First-principles data

rhombohedral Sc2CO (R-3m)
functional: DFT-r2SCAN
D_calc: 3.617 g cm⁻³
average nearest-neighbor distance ⟨d_NN⟩: 2.169 Å
unit-cell parameter a: 3.356 Å
length of lattice vector c: 33.30 Å
average distance from the Sc site to the atoms in its nearest-neighbour shell: 2.244 Å

trigonal EuLaPd2Sb2 (P-3m1)
functional: DFT-PBEsol
D_calc: 8.481 g cm⁻³
average nearest-neighbor distance ⟨d_NN⟩: 2.853 Å
unit-cell parameter a: 4.545 Å
length of lattice vector c: 8.179 Å
⟨d_NN⟩ (Eu site, 12-fold coordination): 3.314 Å